Calculated properties

We ran RPBE on a single Ir adatom at an A step (with a square microfacet) of fcc Co(111) and found that its distance to the nearest Co atom (at the step's foot) is 2.45 Å, its Bader charge (at the step's foot) is -0.54 e and its magnitude of its Hirshfeld spin moment (at the step's foot) is 1.22 μB.